Calculated properties

| compound | symmetry | case | theory | remark | E_f [eV/atom] |
|---|---|---|---|---|---|
| orthorhombic Fe1 Ga1 Sn1 | Pmmm | - | rMS-RPBEl | not the ground state; doubtful: it includes the strain energy of another functional's geometry | 0.1 |
| monoclinic La2 Li1 O6 Os1 | P2_1/c | - | PBEsol | - | -2.5 |
| Sc2TiN3 | P-3m1 | - | r²SCAN | - | -2.1 |
| Fe2PtNi4 | Imm2 | - | PBEsol | - | -0.1 |
| tetragonal Al1 Fe3 Ti2 | P4/mmm | - | PBEsol | - | -0.5 |
| monoclinic Ag1 Ga1 Mg2 Se1 Te3 | Cm | Cm configuration, 50% heteroatomic pairs | HSE06 | - | -0.8 |
| rhombohedral Al1 Gd1 H6 | R-3m | - | PBEsol | - | -0.3 |
| triclinic Al2 Ga1 N4 Sc1 | P1 | - | HSE06 | - | -1.3 |
| hexagonal Cu1 Nd1 Pb1 | P6_3/mmc | - | PBEsol | not the ground state | -0.3 |
| Cs3TeO3F3 | R3 | - | GAM | - | -1.9 |
| monoclinic Ge5 Mo1 Si1 Ti2 | C2 | - | rev-vdW-DF2 | doubtful: it includes the strain energy of another functional's geometry | -0.3 |
| NaSrSbCl6 | P312 | - | PBEsol | - | -1.6 |
| orthorhombic Ag2 Cu4 Pt1 | Imm2 | - | r²SCAN | - | 0.0 |
| rhombohedral Cu1 Pt1 Sr1 Zn1 | R3m | - | PET-OMat-S (machine-learned potential) | - | -0.5 |
| Ir3Si4 | R-3m | - | PBEsol | - | -0.6 |
| orthorhombic Cl4 Cu2 Mg1 | Aem2 | - | PBEsol | - | -1.0 |
| trigonal Co2 In1 Ni2 Pd1 | P3m1 | - | PBEsol | - | 0.1 |
| monoclinic H8 Pb1 Sr2 | C2/m | - | r²SCAN | - | 0.0 |
| CdBe2HgTe4 | I-42m | - | PET-OMat-S (machine-learned potential) | - | -0.3 |
| trigonal Hf5 S6 Te4 | P3m1 | - | rev-vdW-DF2 | - | -1.3 |
| rhombohedral Ga2 Hg2 S3 Se1 | R3m | - | HSE06+D3(BJ) | doubtful: it includes the strain energy of another functional's geometry | -0.3 |
| tetragonal N5 Nb1 Ti4 | I4/mmm | - | PBEsol | - | -1.8 |
| cubic Rh3 Sn1 Ta12 | Fm-3 | - | r²SCAN | - | -0.2 |
| Pb2Si2CGe3 | Cmm2 | - | r²SCAN | - | 0.4 |
| rhombohedral As1 In1 Te1 Zn1 | R3m | - | PBEsol+D3 | doubtful: it includes the strain energy of another functional's geometry | -0.3 |
| NaAlS2 | R-3m | - | RPA@r²SCAN | - | -1.3 |
| Ga2AlN2Sb | P63mc | - | r²SCAN+rVV10 | - | -0.3 |
| Ag2AlBiO4 | P2/m | - | r²SCAN | - | -1.3 |
| rhombohedral In1 S1 Sc2 | R-3m | - | HSE06 | - | -1.3 |
| trigonal Au3 C6 N6 Pd1 Rb1 | P312 | - | PBEsol | - | 0.4 |
| GaTlF6 | R-3 | - | r²SCAN | - | -2.4 |
| monoclinic As3 Hg3 Pb2 Sb3 Sn1 | Cm | - | HSE06 | - | 0.0 |